First-principles data

We ran DFT (r2SCAN) on Sn2Si3 (C2/m) and found that its lattice constant a is 21.39 Å, its lattice constant b is 4.165 Å, its lattice constant c is 5.905 Å, its density is 4.219 g/cm³, its mean distance to the nearest neighbour is 2.455 Å and its β of the conventional cell is 105.7 °.